First-principles data

crystal & space group & system & method & remark & result \\
\hline
surface formed when 10.2 Cl atoms per nm² are added to clean Si(100) with p(2×2) dimer buckling & - & recoil ejection of Si from the surface, kick along the outward normal to the Si atom and not to its ligands, which has 1 Si-Si and 3 Si-Cl bonds to the surface or its ligands and lies 1.03 Å below the highest atom, 1.18 nm² cell at 0 K, one trajectory after a recoil of 4.316 eV, the departing fragment being the kicked atoms with any ligands that hung on them, less any that have broken away & r2SCAN molecular dynamics & - & force pulling the departing fragment back (at 50.89 fs) -0.17 eV/Å \\
α-quartz SiO2(10-10) with 7.6 vicinal silanols per nm² & - & etch step (*O)SiF3 + HF(g) → *OH + SiF4(g) (HF breaking the last Si-O back bond; once the site has reacted with 2 HF), 1.31 nm² cell & transition-state theory on HSE06-D3(BJ)//r2SCAN+rVV10 & r2SCAN+rVV10 missed its lab check on barriers & log10 of the rate of crossing the barrier in s⁻¹ (from the gas at 1 Torr, per free site, 25 °C) -10.8; log10 of the rate of crossing the barrier in s⁻¹ (from the gas at 1 Torr, per free site, 250 °C) -5.3; log10 of the rate of crossing the barrier in s⁻¹ (from the gas at 1 Torr, per free site, 600 °C) -2.4; log10 of the rate constant of crossing the barrier in s⁻¹ (from the adsorbed state, 25 °C) -9.0; log10 of the rate constant of crossing the barrier in s⁻¹ (from the adsorbed state, 250 °C) 0.1; log10 of the rate constant of crossing the barrier in s⁻¹ (from the adsorbed state, 600 °C) 4.9 \\
cubic SrTiO3 (Pm-3m) with Ge on 3.7% of the Ti sites (6.2×10²⁰ cm⁻³) & - & periodic array of neutral dopants, at the undoped r2SCAN lattice, no spin-orbit coupling & DFT-r2SCAN & not checked against measurements & number of free carriers per dopant in the host's bands 0.00 \\
BH₃* → BH₂* + H* on Cp-precovered Mo(110) (2.3 Cp/nm²) & - & 1.75 nm² of surface per periodic cell & r2SCAN+rVV10//rev-vdW-DF2 & the same calculation in rev-vdW-DF2 missed its lab check on clean surfaces' barriers; the barrier may be too high, as the path starts above the reactants' lowest state; the clean surface's cell may differ in width & energy of the transition state less that on the clean surface, both relative to the gas -0.04 eV \\
amorphous oxide of Ga and Zn in the atomic ratio 5:1 & - & O atom (bonded to 3 Ga; 2.79 Å from the defect) at an O vacancy holding one H (charge +1; as H on metal; the missing O was bonded to 3 Ga; nearest metals Ga at 1.9 Å, Ga at 2.0 Å, Ga at 2.1 Å, Ga at 3.0 Å and Ga at 3.5 Å) & LAK on r2SCAN geometries & such values missed their lab check; a learned potential made the glass & quadrupole coupling C_Q of ¹⁷O 5.02 MHz \\
the reaction HCOOH* → HCOO* + H* on Ru(0001) precovered with 1.9 chd per nm² & - & 1.59 nm² cell, chd: 1,3-cyclohexadiene & RPBE//rev-vdW-DF2 & the clean surface's cell may differ in width & energy of the transition state less that on the clean surface, both relative to the gas 0.13 eV \\
amorphous SiO₂ with an orthorhombic Hf₀.₅Zr₀.₅O₂(100) overlayer & - & Zr atom (bonded to 6 O at 1.99 to 2.79 Å and 1 Cl at 2.50 Å; bonded to the added Cl; 1.5 Å into the orthorhombic Hf0.5Zr0.5O2 from the interface) at an O vacancy with added Cl (charge +1; 0.1 Å into the amorphous SiO2 from the interface) in a stack & HSE06 ΔSCF & atoms' shifts narrowly missed their lab check; one small model of the interface; the alloy is an ordered stand-in & core-level Zr 3d binding-energy shift (relative to the same atom without the defect) 0.07 eV \\
GaMe3 adsorbed on bare 4H-SiC(11-20) & - & coverage 0.93 per nm², reacted: split into GaC2H6 (on C) and CH3 (on Si), 1 Ga-C bond opened & RPBE-D3//r2SCAN+rVV10 & the same calculation in r2SCAN+rVV10 missed its lab check; other products may be lower & reactive adsorption energy from the gas (negative if exothermic) -2.99 eV \\
H₃O⁺-mediated Si–N hydrolysis in the SiN_x cluster model SiF₃-NHSiF₃ in aqueous acid & - & associative pathway, 3 additional explicit waters, etchant concentration 1 mol/L & ωB97M-V/C-PCM//B3LYP-D4 & this method missed its lab check; in ωB97M-V/SMD it lies below a neighboring minimum, so is no barrier from that side; probably too high, as the hydronium must stay beside the bond & Gibbs energy of the second transition state relative to the separated reactants (H transfer, 25 °C) 69.0 kJ/mol \\
clean monoclinic HfO₂(001) slab & - & O atom (bonded to Ru, and to O and Hf of the surface) of intact adsorbed RuO4, adsorbed at an areal density of 0.95/nm² & r2SCAN on r2SCAN+rVV10 geometries & the surface is metastable, as it has a lower form; a bond of the surface opens & Bader charge of O (ground state) -0.53 e \\
a-InGaZnO (In:Ga:Zn = 3:2:1) & - & O atom (bonded to 2 In and 1 Ga; 3.02 Å from the defect) at an O vacancy holding one H (charge +1; as H on metal; the missing O was bonded to 2 In, 1 Ga and 1 Zn; nearest metals Ga at 1.9 Å, Zn at 2.1 Å, In at 2.3 Å, In at 2.7 Å and In at 3.2 Å) & HSE06 on r2SCAN geometries & such values missed their lab check; a learned potential made the glass & quadrupole coupling C_Q of ¹⁷O 3.04 MHz \\
fluorine-terminated anatase TiO₂(101) (5.2 terminal F/nm², 5.2 bridging F/nm²) & - & surface F atom (bonded to Si of the adsorbate; 1.3 Å above the adsorbate-free surface's top heavy atom) beside reacted SiH2I2 (split into FH2ISi (with F from the slab, with no bond to the surface) and I (on Ti)), adsorbed at an areal density of 0.86/nm² & r2SCAN on r2SCAN+rVV10 geometries & other products may be lower & Bader charge of F (ground state) -0.84 e; Bader charge of F (with the core hole, counting its charge) -0.02 e \\
ordered Mg₀.₁₂₅Zn₀.₈₇₅Se & F-43m & Oᵢ, ordered alloy & DD-RSH-CAM & - & distance from the O atom to its nearest neighbour, Se (charge 0) 1.79 Å; distance from the O atom to its nearest neighbour, Mg (charge -2) 1.93 Å \\
zinc-blende gallium(III) arsenide & F-43m & Ga_As-S_As associate, charge 0, spin 1/2, about C1 symmetry, nucleus: As with 4 Ga at 2.45 to 2.51 Å, 3.95 Å from the atom with the most spin & r2SCAN on HSE06 geometries & sensitive to the k-mesh & net spin on the atom (in its Voronoi cell) 0.061 electrons \\
hydroxylated wurtzite ZnO(0001) with a bridging OH density of 5.6 × 10¹⁴ cm⁻² & - & O atom (in C5H14NOSn; bonded to H and Sn, and to Zn of the surface; donating an H bond to O) of the adsorbed product of the step O-Sn(iPr)(NMe2)2* + H2O → O-Sn(iPr)(NMe2)(OH)* + HNMe2 (earlier: Sn(iPr)(NMe2)3 binds at O-H and loses NMe2 as HNMe2), adsorbed at an areal density of 0.92/nm² & r2SCAN on r2SCAN+rVV10 geometries & the slab has an unscreened polarization field; the product may have lower forms & Bader charge of O (ground state) -1.32 e; Bader charge of O (with the core hole, counting its charge) -0.84 e; adsorbate's gain of Bader electrons with the core hole (which overstates the charge transfer) 0.26 \\
wurtzite GaN & P63mc & Ge on Ga's site next to Mn on Ga's site, net spin 3 μB at charge +2 and 4 μB at charge +1 & DD-r2SCAN & the pair isn't bound at some charges; such barriers missed their lab check, and real ones can be far lower & Marcus capture barrier (electron capture at charge +2) 2.33 eV; Marcus capture barrier (hole capture at charge +1) 0.00 eV \\
the reaction Ni(EtCp)* → Ni(cyclo[C(CHCH3)CHCHCHCH])* + H* on Al-terminated Ni2Al3(10-11) & - & - & harmonic transition-state theory on RPBE//rev-vdW-DF2 & - & log10 of the forward rate constant in s⁻¹ (200 °C) 2.7; log10 of the forward rate constant in s⁻¹ (300 °C) 4.5; log10 of the forward rate constant in s⁻¹ (400 °C) 5.8; log10 of the backward rate constant in s⁻¹ (300 °C, per site at unit coverages) 3.7 \\
the reaction SiH3CH3* → SiH2CH3* + H* on Si-terminated MnP-type RhSi(011) (axes b < a < c) precovered with 20.2 Rh per nm² & - & 1.58 nm² cell & harmonic transition-state theory on rev-vdW-DF2 & this method missed its lab check on clean surfaces' barriers; it may split as it lands; the saddle has no imaginary mode on a rigid slab; the saddle is mainly another motion than the bond's breaking; further bonds break past the saddle & log10 of the forward rate constant in s⁻¹ (200 °C) 12.5; log10 of the forward rate constant in s⁻¹ (300 °C) 12.5; log10 of the forward rate constant in s⁻¹ (400 °C) 12.5 \\
the gas-phase abstraction Hf(CH3O)4 + CH3 → Hf(CH3O)3(HCHO) + CH4 & - & - & transition-state theory with Eckart tunneling on ωB97M-V//ωB97X-D3(BJ) & not checked against measurements & log10 of the reaction probability per collision (100 °C, high-pressure limit) -8.7; log10 of the reaction probability per collision (200 °C, high-pressure limit) -7.8; log10 of the reaction probability per collision (300 °C, high-pressure limit) -7.1; log10 of the reaction probability per collision (400 °C, high-pressure limit) -6.5 \\
single Bi adatom at an A step (with a square microfacet) of Rh(111) & - & - & transition-state theory on PBEsol & the same calculation in r2SCAN+rVV10 missed its lab check on barriers & rate per path of hopping along the step's foot (25 °C) 62000 s⁻¹; rate per path of hopping along the step's foot (100 °C) 2e+06 s⁻¹; rate per path of hopping along the step's foot (250 °C) 1e+08 s⁻¹; rate per path of hopping along the step's foot (400 °C) 9.4e+08 s⁻¹ \\
a-InGaZnO (In:Ga:Zn = 4:1:1) & - & In atom (bonded to 6 O; 3.71 Å from the defect) at an O vacancy holding one H (charge -1; as H on metal; the missing O was bonded to 2 In, 1 Ga and 1 Zn; nearest metals Zn at 2.0 Å, In at 2.2 Å, In at 2.3 Å, Ga at 2.5 Å and Ga at 3.3 Å) & DFT-r2SCAN & not checked against measurements; a learned potential made the glass; it may ionize in a larger cell; metals trap two of the electrons, and in HSE06 such forms are almost never as stable as charge +1; without the cell's charged background, about 0.2 eV higher per unit of positive charge; with the core hole its sign may differ & initial-state In 1s binding-energy shift (relative to its element's mean in the defect-free film) -0.16 eV; initial-state In 1s binding-energy shift (relative to the same atom without the defect) 0.00 eV \\
vanadium disilicide & P6₂22 & Br interstitial migration, stable configuration: substitutional Br on the Si sublattice plus the ejected Si atom & PBEsol on rescaled r2SCAN geometries & not checked against measurements; the lowest interstitial has a host atom off its site, which may take a high barrier to reach; in the undisturbed crystal it would dissolve less, bind to vacancies much more strongly and perhaps move faster; the small cell strains the saddle, raising its energy; by separate channels that join only at a higher energy & migration barrier for diffusion within the (001) plane (without zero-point energy) 1.61 eV; migration barrier for diffusion within the (001) plane (with zero-point energy from r2SCAN) 1.61 eV \\
α-AlF3(01-12) at its fivefold site & - & reaction Al(N2H4)* + N2H4(g) → Al(N2H4)2* at a top Al atom (originally bonded to 5 F), 1.92 nm² cell & HSE06-D3(BJ)//r2SCAN+rVV10 & not checked against measurements; a state may be metastable & reaction energy of the ligand's uptake -0.64 eV \\
Ge(111), with one H on each top Ge atom & - & ordered monolayer of the alkyne C6H10 (Ge-H* + R-C≡CH → Ge-CH=CHR*, R = butyl), 3.61 molecules per nm², 1 per cell & rev-vdW-DF2 & this kind of calculation missed its lab check; such changes were mostly too negative & change in work function on coating (the step in the vacuum level, with no band bending) -0.85 eV \\